RbYIn2Cl6 (R3), neutral Cl vacancy (site 2 of 2), 30-atom cell by LDA => net spin moment of the cell 1.001 μB, largest spin moment on one atom 0.197 μB